First-principles data

tetragonal BaPdSn2Ge (I4mm) by r²SCAN => average Bader volume per Ba atom 26.6 Å^3, average Bader volume per Pd atom 23.7 Å^3, average Bader volume per Sn atom 25.7 Å^3, average Bader volume per Ge atom 24.8 Å^3
orthorhombic Sr2Mn2O5 (Cmmm) by r2SCAN+U => average Bader volume per Sr atom 15.9 Å^3, average Bader volume per Mn atom 9.6 Å^3, average Bader volume per O atom 13.0 Å^3
monoclinic Sc6Ge2SiTe3 (C2/m) by r²SCAN => average Bader volume per Sc atom 12.0 Å^3, average Bader volume per Ge atom 32.2 Å^3, average Bader volume per Si atom 32.1 Å^3, average Bader volume per Te atom 37.2 Å^3
Sc3RuRh2Al3 (P-62m) by r²SCAN => average Bader volume per Sc atom 10.7 Å^3, average Bader volume per Ru atom 30.6 Å^3, average Bader volume per Rh atom 27.6 Å^3, average Bader volume per Al atom 10.9 Å^3